DFT results

## Mn2TaSe6 (space group C2/m), (20-1) surface
r2SCAN+rVV10 results
workfunction: 5.18 eV

## Nb3B2 (space group P4/mbm), (201) surface
PBEsol results
workfunction: 4.30 eV
expt.: Nb3B2 (P4/mbm): work function = 3.35 eV (extrapolated to 0 K from linear high-temperature dependence)

## Mn2FePb3 (space group Cmmm), (041) surface
r²SCAN results
workfunction: 4.03 eV

## trigonal Ti2Co3Sn intermetallic (space group P-3m1), (10-12) surface
r²SCAN results
workfunction: 3.80 eV

## cubic Nb6AlSn intermetallic (space group Pm-3), (201) surface
r²SCAN results
workfunction: 4.00 eV

## orthorhombic titanium rhodium germanide (TiRhGe) (space group Ima2), (110) surface
r²SCAN results
workfunction: 4.07 eV

## orthorhombic lutetium ruthenium sulfide (Lu7Ru2S2) (space group Imm2), (010) surface
r²SCAN results
workfunction: 3.29 eV

## monoclinic copper germanide (Cu7Ge3) (space group C2/m), (510) surface
r²SCAN results
workfunction: 4.67 eV

## trigonal Ti2Nb3Mo4 intermetallic (space group P-3m1), (10-10) surface
r²SCAN results
workfunction: 3.81 eV

## Ta6MnAl6 (space group R-3m), (10-11) surface
r²SCAN results
workfunction: 4.07 eV

## cubic Co2InSn intermetallic (space group Fm-3m), (110) surface
r²SCAN results
workfunction: 4.43 eV

## tetragonal lanthanum ruthenium aluminum boride (LaRu2Al2B) (space group P4/mmm), (001) surface
r²SCAN results
workfunction: 2.45 eV

## antiperovskite Co3InN, (111) surface
r²SCAN results
workfunction: 4.74 eV

## tetragonal TiZn2Ga intermetallic (space group P4/mmm), (101) surface
r²SCAN results
workfunction: 4.17 eV

## AcAu4Zn6 (space group P-6m2), (11-21) surface
r²SCAN results
workfunction: 4.00 eV

## monoclinic Pd8AgAu2 intermetallic (space group C2/m), (31-1) surface
r²SCAN results
workfunction: 4.93 eV